First-principles data

Compound & Symmetry & Method & Remark & Result \\
\hline
CuPtPS$_2$ & #36 & r2SCAN + SOC & The undoped crystal's own electrons and holes change the coefficient by 10 μV/K or more up to 10¹⁹ per cm³ at 300 K, up to 10¹⁹ at 600 K and up to 10²⁰ at 900 K, and the second set's often at heavier doping and lower temperature too. Those values, of which some even have their sign reversed, hang on the gap, and on giving electrons and holes the same relaxation time. r2SCAN usually makes a gap too narrow. HSE06 gives these bands a gap of 0.71 eV & intrinsic c-axis conductivity normalised by the relaxation time τ at room temperature 0.12 ×10¹⁸ per Ω m s; intrinsic c-axis conductivity normalised by the relaxation time τ at 600 K 1.0 ×10¹⁸ per Ω m s; intrinsic c-axis conductivity normalised by the relaxation time τ at 900 K 2.8 ×10¹⁸ per Ω m s \\
Hg$_3$AsS$_4$Br & #186 & r²SCAN & - & square root of the per-axis mean-square displacement (MSD) of Hg at 0 K 0.047 Å; square root of the per-axis mean-square displacement (MSD) of As at 0 K 0.047 Å; square root of the per-axis mean-square displacement (MSD) of S at 0 K 0.055 Å; square root of the per-axis mean-square displacement (MSD) of Br at 0 K 0.056 Å \\